[DFT-r2SCAN] Ba2GaSn3 (Cm): mean Ba Bader volume = 30.4 Å^3, mean Ga Bader volume = 28.8 Å^3, mean Sn Bader volume = 38.1 Å^3
[DFT-r2SCAN] tetragonal Ga₄Zn₃IrLa₂ (P4̄m2): mean La Bader volume = 22.4 Å^3, mean Ir Bader volume = 24.5 Å^3, mean Zn Bader volume = 16.9 Å^3, mean Ga Bader volume = 18.3 Å^3
[DFT-r2SCAN] orthorhombic ZnIrZr (Cmcm): mean Zr Bader volume = 13.5 Å^3, mean Ir Bader volume = 24.1 Å^3, mean Zn Bader volume = 13.5 Å^3
[r2SCAN+rVV10] monoclinic NpPb₂Tl₃Te₆ (C2/m): mean Tl Bader volume = 30.7 Å^3, mean Pb Bader volume = 27.6 Å^3, mean Np Bader volume = 22.8 Å^3, mean Te Bader volume = 40.9 Å^3